Calculated properties

reaction SiH3CH3* → CH3* + SiH3* on Si-terminated CoSi2(111) precovered with 5.4 CH3 per nm², surface cell area 1.12 nm² | rev-vdW-DF2 (remark: the surface itself rearranges) | C-Si distance in the transition state (breaking bond): 2.19 Å | magnitude of the transition state's imaginary frequency (rigid slab): 471 cm-1 | net Bader charge on the adsorbate in the transition state: -0.14 e | zero-point correction to the forward barrier: -0.05 eV